Calculated properties

formula; space group; functional; shear modulus [GPa]; Young's modulus of elasticity [GPa]
Cu2V2O7; Fdd2; r2SCAN+U; 29; 78
TiTaNb₃Te₂Se₆; P6₃/mmc; PBEsol; 58; 139
Y₂Nb₂O₇; Fd3̄m; r²SCAN; 90; 234
Fe9BeAl17; I4mm; r²SCAN; 83; 204
Y₃SnAs₂; P3̄m1; r²SCAN; 43; 107
HfTa₂N₄H₂; P3̄m1; r²SCAN; 78.5; 188
Hf₃TaSb₄; R3; r²SCAN; 63; 163
ScPd4Ga3; R3; r²SCAN; 50; 134